First-principles data

Calculations on a substrate-free ZrO2 film 6 cation layers thick, cut parallel to the (-111) plane of the monoclinic P21/c crystal (2 H2O adsorbed per face, 2 Al for Zr and 1 O vacancy per 44 Å² cell, dopants in the outermost cation layer) with PBEsol on r2SCAN+rVV10 geometries (remark: not checked against measurements; includes a lasting rearrangement of the host) yield an Al solution energy referenced to α-Al2O3 and m-ZrO2 of 0.444 eV per Al.
With r2SCAN+rVV10, we obtain for a substrate-free HfO2 film 6 cation layers thick, cut parallel to the (001) plane of the monoclinic P21/c crystal ((2×1) surface supercell, unpassivated, 1 Al_Hf + 1 F_O per 53 Å², dopants in the top cation layer) (remark: not checked against measurements; includes a lasting rearrangement of the host) a ΔE_sol per Al dopant, α-Al2O3 + HF → m-HfO2 + H2O of -1.778 eV per Al and a dopant-induced shift in the vacuum-level step ΔE_vac (dopant side minus far side) of 0.60 eV.